{"formula": "a bilayer of α-In2Se3-type In2Te3 (fourfold side up) on α-In2Se3-type In2Te3 (fourfold side down) with its upper layer shifted 5/12 of the cell's long diagonal from AbBcA AbCcA stacking", "case": "sites lettered from the bottom, anions in capitals, AbBcA BcAaB is at 1/3", "xc": "r2SCAN+rVV10", "remark": "not checked against measurements; a layer's own planes slip at some shifts, so it may keep its form only by symmetry", "energy relative to AbBcA BcAaB stacking [meV per unit cell]": 13.18, "interlayer spacing between the facing atomic planes [Å]": 3.223}